Formula	Symmetry	Theory	Remark	Formation enthalpy [eV atom⁻¹]
hexagonal MgPtSn	P-62m, No. 189	MS-PBEl	doubtful: it includes the strain energy of another functional's geometry	-0.68
W3S4Te2	Cm	rVV10	-	-0.55
LaWB4	Cmmm	MS0	doubtful: it includes the strain energy of another functional's geometry	-0.41
rhombohedral Nb2W2O11	R-3m, No. 166	rVV10	-	-2.53
monoclinic HfSn3O8	P2, No. 3	TPSS	doubtful: it includes the strain energy of another functional's geometry	-2.16
Ti2F3Br3	Amm2	rev-vdW-DF2	-	-2.33
triclinic Fe2Si8As3P5	P1, No. 1	SevenNet-l3i5 (machine-learned potential)	-	-0.23
rhombohedral Ta2RuCoSi2	R-3m, No. 166	BEEF-vdW	doubtful: it includes the strain energy of another functional's geometry	-0.09